With MACE-MPA-0 (machine-learned potential), we obtain for tetragonal SrFeAlSe₄ in P4/nbm a lowest Γ-point phonon frequency excluding acoustic modes (imaginary reported as negative) of 46.81 cm^-1.
Calculations on tetragonal Ta₅Mn₄Fe in P4/mmm with PET-OMat-S (machine-learned potential) yield a cell volume per atom of 14.3 Å³/atom.
Calculations on trigonal Hf₃Zr₂WN₆ in P3m1 with PET-OMAD-S (machine-learned potential) yield a bulk modulus B of 257 GPa.
With HSE06, we obtain for tetragonal Ga₂Al₄P₃Sb₃ in P4̄m2 a calculated lowest direct bandgap of 1.139 eV and a harmonic mean of the directional hole effective masses of 0.219 m₀.
Calculations on trigonal PdNi₂Co₂In in P3m1 with PBEsol yield a cell volume per atom of 12.7 Å³/atom.
With LDA, we obtain for Nb5Mn4Ru in P4/mmm (remark: doubtful: the average over energy may be far from the value at the Fermi level itself, and can even change the other way) a density of states within about 0.2 eV of the Fermi energy of 0.569 states/eV per atom.
Calculations on trigonal In₃TiSn₂N₂ in P3m1 with PET-OMat-S (machine-learned potential) yield an E_f of -0.12 eV per atom.
Calculations on trigonal TiZr₃SSe₇ in P3m1 with HISS yield a calculated lowest direct bandgap of 1.313 eV.